Crystal & Case & Functional & Result \\
\hline
complex of AlH(CH$_3$)Cl with SiH$_2$ClCH$_3$ formed when AlH(CH$_3$)$_2$ and SiH$_2$Cl$_2$ exchange ligands in the gas phase & singlet & ωB97X-D3(BJ) & d(Si–C) for the bond formed by the reaction 1.85 Å; Mayer bond order of the new Si–C bond made by the reaction 1.16 \\
transition state of the gas-phase reaction CoCp(CO)2 + Si(CH3)(OSiH3)3 → Co(CH3)(CO)2 + Si(OSiH3)3(cyclo[CHCHCHCHCH]) & singlet path, step 2 of 2; second reactant: a molecular model of a methyl; surface modeled: a low-k organosilicate & ωB97X-D3(BJ) & d(Si–C) for the bond formed by the reaction 2.23 Å; Mayer bond order of the new Si–C bond made by the reaction 0.45 \\
gaseous SiMe(SH)⁺ & doublet, cation of: methyl(sulfanyl)silicon & ωB97X-D3(BJ) & r(Si-C) 1.843 Å; r(Si-S) 2.041 Å; C-Si-S bond angle 118 ° \\
the transition state of the gas-phase ligand exchange Al(CH3CH(CH3)O)(CH3)2 + Si2H6 → AlH(CH3CH(CH3)O)(CH3) + CH3SiH2SiH3 & singlet path & ωB97X-D3(BJ) & Si-C distance (forming bond) 2.22 Å; Mayer bond order of the forming Si-C bond 0.56 \\